Computed values

Task: estimate the r²SCAN+rVV10 result for K2MgHfSe4 (space group P2/m).
Answer: total magnetic moment per atom 0.00 μB/atom

Q: What does r²SCAN+rVV10 give for PdSeS (space group P212121)?
A: The exfoliation energy per unit area is 26.3 meV/Å².

Task: estimate the r²SCAN+rVV10 result for La3SnSe3 (space group R3c, #161).
Answer: total magnetic moment per atom 0.00 μB/atom

Q: What does r²SCAN give for lithium disulfide (space group Pnma, #62)?
A: The theoretical density is 1.63 g/cm^3 and the cohesive energy is 3.32 eV per atom.